Calculated properties

Compound; Symmetry; System; Theory; Result
ordered SnAs₀.₇₅P₀.₂₅; Pm3̄m; sulfur substituting for phosphorus, 1 out of 4; DFT (PBEsol); N(E) within ~0.4 eV of EF 0.374 states/eV per atom
ordered GeTe₀.₅S₀.₅; P4/mmm; -; DFT (PBE); "crystallographic density Dx 5.277 g/cm^3; nearest-neighbor distance averaged over all atoms 2.883 angstrom; average distance from S to its 6 nearest neighbors 2.884 angstrom; average distance from Te to its 6 nearest neighbors 2.884 angstrom"